Calculated properties

Formula  Symmetry  Theory  Remark  Relative energy E_rel (reference: I-42d ordering) [meV/atom]
ordered MgS0.5Te0.5  P1  HSE06  -  18.77
Ga2SiSe  Pmm2  vdW-DF-cx  -  14.47
silver aluminum sulfide  Ama2  PBEsol+D3(BJ)  doubtful: it includes the strain energy of another functional's geometry  97.72
ZnSnAs2  Pmm2  r2SCAN  -  3.094
ordered Ga0.5Al0.5Bi  Aem2  WC  doubtful: it includes the strain energy of another functional's geometry  -0.493
lithium aluminate  Cm  MS2  doubtful: it includes the strain energy of another functional's geometry  108.9
BeSiSb2  Amm2  HSE06  doubtful: it includes the strain energy of another functional's geometry  65.22
copper aluminum disulfide  P1  rSCAN  doubtful: it includes the strain energy of another functional's geometry  60.37